According to r2SCAN, the CaRu2GeAs (100) surface (space group I4mm) (thickness t = 6.3 Å) has an average DOS within approximately ±0.2 eV of the Fermi level of 0.680 states/eV per atom.